Simulation summary

hybrid DFT (HSE06) run on near-interface Ga vacancy with 3 added H in an amorphous Al2O3/amorphous InGaZnO4 stack, 2.2 Å into the amorphous InGaZnO4 from interface 1 (remark: one site in one model) finished: net spin moment (charge state +3) = 1 μB, largest Hirshfeld spin of one atom, on O (charge state +3) = 0.50 μB
hybrid DFT (HSE06) run on O vacancy with added S near the HfO2/Si(001) interface, 0.3 Å into the amorphous HfO2 from interface 1, the upper (001) face of Si against HfO2 (remark: one site in one model) finished: net spin moment (charge state +2) = 0.00 μB, length of the S atom's shortest bond, to Si (charge state +2) = 2.127 Å, intrinsic atomic orbital (IAO) charge of the S atom (charge state +2) = -0.37 e
hybrid DFT (HSE06) run on substitutional N on an O site near the amorphous HfO2/amorphous InGaZn4O7 interface, 2.9 Å into the amorphous InGaZn4O7 from interface 2, at a site bonded to 1 Ga + 3 Zn (remark: one site in one model) finished: net spin moment (charge state -1) = 0.00 μB, length of the N atom's shortest bond, to Ga (charge state -1) = 1.853 Å, intrinsic atomic orbital (IAO) charge of the N atom (charge state -1) = -1.54 e
HSE06+D3(BJ) run on interstitial H near the interface of amorphous SiO2 on monolayer MoS2, 0.4 Å into the monolayer MoS2 from interface 2, bonded to 1 O at charge +1, bonded to 1 S at charge -1 (remark: one site in one model) finished: net spin moment (charge state -1) = 0.00 μB, length of the H atom's shortest bond, to S (charge state -1) = 1.394 Å, intrinsic atomic orbital (IAO) charge of the H atom (charge state -1) = 0.02 e
hybrid DFT (HSE06) run on lead on the nitrogen site in freestanding monolayer h-BN (remark: such sites, shapes and spins missed their lab check) finished: net spin moment (charge 0) = 1 μB, distance from the Pb atom to its nearest neighbour, B (charge 0) = 2.35 Å, Bader charge of the Pb atom (charge 0) = 0.16 e, net spin moment (charge -1) = 0.0 μB, distance from the Pb atom to its nearest neighbour, B (charge -1) = 2.33 Å, Bader charge of the Pb atom (charge -1) = -0.07 e
r²SCAN+rVV10 run on one He atom on free-standing graphene with a divacancy whose 4 rim atoms each carry one H, in its physisorption well finished: net spin moment = 0.00 μB
hybrid DFT (HSE06) run on H interstitial near where Al2SiO5 meets the (0001) face of GaN, 2.5 Å into the amorphous Al2SiO5 from interface 1, the Ga face, (0001), of GaN against Al2SiO5, bonded to 1 O at charge +1, bonded to 1 Al + 1 Si at charge -1 (remark: one site in one model) finished: net spin moment (charge state +1) = 0.00 μB, length of the H atom's shortest bond, to O (charge state +1) = 1.038 Å, intrinsic atomic orbital (IAO) charge of the H atom (charge state +1) = 0.37 e
hybrid DFT (HSE06) run on an O vacancy with added H near the interface of SiO2 on the polar faces of 4H-SiC, 0.7 Å into the amorphous SiO2 from interface 2, the C face, (000-1), of 4H-SiC against SiO2 (remark: one site in one model) finished: net spin moment (charge state 0) = 1 μB, length of the H atom's shortest bond, to C (charge state 0) = 1.096 Å, intrinsic atomic orbital (IAO) charge of the H atom (charge state 0) = 0.21 e, largest Hirshfeld spin of one atom, on Si (charge state 0) = 0.68 μB
hybrid DFT (HSE06) run on Ga3-coordinated O that takes the place of an N dangling-bond atom near the interface of Si3N4 deposited on polar-face GaN, 1.1 Å into the GaN from interface 2, the N face, (000-1), of GaN against Si3N4 (remark: one site in one model) finished: net spin moment (charge state +1) = 1 μB, length of the O atom's shortest bond, to Ga (charge state +1) = 1.869 Å, intrinsic atomic orbital (IAO) charge of the O atom (charge state +1) = -0.75 e, largest Hirshfeld spin of one atom, on N (charge state +1) = 0.75 μB
hybrid DFT (HSE06) run on single oxygen vacancy near the interface between (100)-oriented orthorhombic HfO2 and the amorphous Al2O3 beneath it, 2.8 Å into the orthorhombic HfO2 from interface 2, at a site bonded to 4 Hf (remark: one site in one model) finished: net spin moment (charge state -2) = 0.00 μB, shortest distance across the vacancy, Hf-Hf (charge state -2) = 3.00 Å
hybrid DFT (HSE06) run on a regular O atom (as a self-trapping site) near the interface of amorphous HfO2 on amorphous SiO2, 1.1 Å into the amorphous HfO2 from interface 1, at a site bonded to 2 Hf (remark: one site in one model) finished: net spin moment (charge state 0) = 0.00 μB
hybrid DFT (HSE06) run on O_i near the amorphous-Al2O3/β-Ga2O3(-201) heterointerface, 0.7 Å into the β-Ga2O3 from interface 1, bonded to 1 Al + 1 Ga + 1 O at charge +1, bonded to 3 Al at charge -2 (remark: one site in one model; the defect moves or rebonds away from this site; its depth differs with its charge) finished: net spin moment (charge state -1) = 1 μB, length of the O atom's shortest bond, to Al (charge state -1) = 1.778 Å, intrinsic atomic orbital (IAO) charge of the O atom (charge state -1) = -0.84 e, largest Hirshfeld spin of one atom, on O (charge state -1) = 0.71 μB
hybrid DFT (HSE06) run on As dangling bond (backed by two Ga and one As) with O in place of the As near the interface of Al2O3 on As-terminated GaAs(001), 1.2 Å into the GaAs from interface 2, the lower As-terminated (001) face of GaAs against Al2O3 (remark: one site in one model; the defect moves or rebonds away from this site) finished: net spin moment (charge state +2) = 0.00 μB, length of the O atom's shortest bond, to Al (charge state +2) = 1.735 Å, intrinsic atomic orbital (IAO) charge of the O atom (charge state +2) = -0.85 e
HSE06+D3(BJ) run on O vacancy near the interface between amorphous Al2O3 and monolayer MoS2, Al2O3 on top, 2.6 Å into the amorphous Al2O3 from interface 2, at a site bonded to 3 Al (remark: one site in one model) finished: net spin moment (charge state +1) = 1 μB, shortest distance across the vacancy, Al-Al (charge state +1) = 2.96 Å, largest Hirshfeld spin of one atom, on Al (charge state +1) = 0.38 μB
hybrid DFT (HSE06) run on Cr adatom on a freestanding InSe monolayer (remark: such sites, shapes and spins missed their lab check) finished: net spin moment (charge -1) = 5 μB, distance from the Cr atom to its nearest neighbour, Se (charge -1) = 2.49 Å, height of the Cr atom above the sheet's outer atomic plane (charge -1) = 0.54 Å, Bader charge of the Cr atom (charge -1) = 0.74 e
hybrid DFT (HSE06) run on missing nitrogen atom with 2 added hydrogen atoms near the interface of SiO2 with the polar faces of Al0.25Ga0.75N, 1.3 Å into the Al0.25Ga0.75N from interface 1, the metal face, (0001), of Al0.25Ga0.75N against SiO2 (remark: one site in one model; the passivant doesn't stay bonded at the defect; the defect moves or rebonds away from this site; its depth differs with its charge) finished: net spin moment (charge state +2) = 1 μB, largest Hirshfeld spin of one atom, on Ga (charge state +2) = 0.43 μB
hybrid DFT (HSE06) run on S on Si's site with added H near the interface of Si3N4 on Si(001), 3.3 Å into the Si from interface 1 (remark: one site in one model) finished: net spin moment (charge state -1) = 0.00 μB
hybrid DFT (HSE06) run on an As vacancy near the interface of Al2O3 on In-terminated InAs(001), 8.2 Å into the InAs from interface 2, the lower cation-terminated (001) face of InAs against Al2O3, at a site bonded to 4 In (remark: one site in one model) finished: net spin moment (charge state 0) = 1 μB, shortest distance across the vacancy, In-In (charge state 0) = 3.14 Å, largest Hirshfeld spin of one atom, on In (charge state 0) = 0.28 μB
hybrid DFT (HSE06) run on O vacancy in the vicinity of the a-SiO2/a-La2O3 interface, 0.1 Å into the amorphous SiO2 from interface 2, at a site bonded to 2 La + 1 Si (remark: one site in one model) finished: net spin moment (charge state +1) = 1 μB, shortest distance across the vacancy, Si-La (charge state +1) = 3.61 Å, largest Hirshfeld spin of one atom, on Si (charge state +1) = 0.57 μB
hybrid DFT (HSE06) run on Ge dangling bond (backed by two O and one Ge) with added Cl near the interface of GeO2 on Ge(001) (model 2), 1.2 Å into the amorphous GeO2 from interface 1 (remark: one site in one model) finished: net spin moment (charge state 0) = 0.00 μB, length of the Cl atom's shortest bond, to Ge (charge state 0) = 2.128 Å, intrinsic atomic orbital (IAO) charge of the Cl atom (charge state 0) = -0.22 e
hybrid DFT (HSE06) run on interstitial H near the interface of Si2N2O on Si(001), 2.7 Å into the Si from interface 1, bonded to 1 N at charge +1, bonded to 1 Si at charge -1 (remark: one site in one model; its depth differs with its charge) finished: net spin moment (charge state +1) = 0.00 μB, length of the H atom's shortest bond, to N (charge state +1) = 1.028 Å, intrinsic atomic orbital (IAO) charge of the H atom (charge state +1) = 0.32 e
hybrid DFT (HSE06) run on extra hydrogen atom in an interstitial position near the Al2O3/SiC(0001) boundary (4H polytype), 2.4 Å into the amorphous Al2O3 from interface 2, the C face, (000-1), of 4H-SiC against Al2O3, bonded to 1 O at charge +1, bonded to 2 Al at charge -1 (remark: one site in one model; its depth differs with its charge) finished: net spin moment (charge state +1) = 0.00 μB, length of the H atom's shortest bond, to O (charge state +1) = 0.992 Å, intrinsic atomic orbital (IAO) charge of the H atom (charge state +1) = 0.36 e
hybrid DFT (HSE06) run on near-interface Ge vacancy in Al2O3/Ge(001), 7.6 Å into the Ge from interface 1, the upper (001) face of Ge against Al2O3, at a site bonded to 4 Ge (remark: one site in one model) finished: net spin moment (charge state -1) = 1 μB, shortest distance across the vacancy, Ge-Ge (charge state -1) = 3.16 Å, largest Hirshfeld spin of one atom, on Ge (charge state -1) = 0.17 μB
hybrid DFT (HSE06) run on O interstitial near the interfaces of a ZrO2/SiO2/Si(001) gate stack, 4.7 Å into the amorphous ZrO2 from interface 3, the second interface of SiO2 with ZrO2, bonded to 1 Si + 2 Zr at charge -2 (remark: one site in one model; the defect moves or rebonds away from this site) finished: net spin moment (charge state -2) = 0.00 μB, length of the O atom's shortest bond, to Si (charge state -2) = 1.615 Å, intrinsic atomic orbital (IAO) charge of the O atom (charge state -2) = -0.87 e
r²SCAN+rVV10 run on one Ar atom on free-standing monolayer 1H-MoS2 with a vacancy of one Mo and three of its S neighbours (cut from the upper face), in its physisorption well on the way out below (remark: the defect has reconstructed, with an atom moved to another site) finished: net spin moment = 0.00 μB
hybrid DFT (HSE06) run on Ga vacancy near the HfO2/GaAs(110) interface, 3.3 Å into the GaAs from interface 2, the lower (110) face of GaAs against HfO2, at a site bonded to 4 As (remark: one site in one model) finished: net spin moment (charge state -3) = 0.00 μB, shortest distance across the vacancy, As-As (charge state -3) = 3.44 Å
hybrid DFT (HSE06) run on O vacancy in the vicinity of the a-SiO2/a-Y2O3 interface, 1.7 Å into the amorphous Y2O3 from interface 1, at a site bonded to 4 Y (remark: one site in one model) finished: net spin moment (charge state 0) = 0.00 μB, shortest distance across the vacancy, Y-Y (charge state 0) = 3.31 Å
RPBE-D3(0) on r²SCAN+rVV10 geometries run on one N atom on free-standing monolayer h-BN with a four-atom hole (one B and its three neighbours), at the transition state for passing through (remark: bonds of the sheet break open; changing places with one of the sheet's atoms may be far easier) finished: net spin moment = 1 μB
hybrid DFT (HSE06) run on ordinary near-interfacial Si–Si bond in a SiO2-on-Si0.5Ge0.5(001) stack (Si0.5Ge0.5 strained to a∥ = a_Si), 1.5 Å into the Si0.5Ge0.5 from interface 1, at a site bonded to 1 Ge + 1 O + 2 Si (remark: one site in one model) finished: net spin moment (charge state 0) = 0.00 μB, shortest distance across the site, Si-Si (charge state 0) = 2.31 Å
hybrid DFT (HSE06) run on substitutional N on an O site near the amorphous Al2O3/amorphous InGa3Zn2O8 interface, 6.3 Å into the amorphous InGa3Zn2O8 from interface 1, at a site bonded to 1 Ga + 2 In + 1 Zn (remark: one site in one model) finished: net spin moment (charge state 0) = 1 μB, length of the N atom's shortest bond, to Ga (charge state 0) = 2.051 Å, intrinsic atomic orbital (IAO) charge of the N atom (charge state 0) = -0.79 e, largest Hirshfeld spin of one atom, on N (charge state 0) = 0.70 μB
hybrid DFT (HSE06) run on interstitial Ga near the interface in model 2 of a-SiO2 on a-InGaZnO4, 0.9 Å into the amorphous InGaZnO4 from interface 2, bonded to 5 O at charge +3, bonded to 3 O + 1 Si at charge +1 (remark: one site in one model; its depth differs with its charge) finished: net spin moment (charge state +2) = 1 μB, length of the Ga atom's shortest bond, to O (charge state +2) = 1.840 Å, intrinsic atomic orbital (IAO) charge of the Ga atom (charge state +2) = 0.76 e, largest Hirshfeld spin of one atom, on Ga (charge state +2) = 0.34 μB
hybrid DFT (HSE06) run on an As vacancy near the interface of pseudomorphic Al0.25Ga0.75As on GaAs(001), 7.8 Å into the Al0.25Ga0.75As from interface 2, at a site bonded to 1 Al + 3 Ga (remark: one site in one model) finished: net spin moment (charge state -1) = 0.00 μB, shortest distance across the vacancy, Al-Ga (charge state -1) = 2.81 Å